First-principles data

* Np (No. 229): BEEF-vdW density of states N(E) averaged over approximately E$_{F}$ ± 0.2 eV 3.724 states/eV per atom, average Fermi velocity 2.641 10⁵ m/s, energy relative to the Pnma phase 416.0 meV atom⁻¹
* Co$_{4}$Cr$_{3}$Si (No. 139): PBEsol theoretical electronic band gap 0.0 eV
* LiMnPt$_{2}$ (No. 225): MACE-MPA-0 (machine-learned potential) (remark: not the ground state) bulk modulus B 145 GPa
* Cs2HfF4Br2 (C2/m): TM (remark: doubtful: it relaxed to a cell whose proportions differ from the given one's by over 8%) harmonic average of the effective mass of holes over crystal directions 1.765 m_0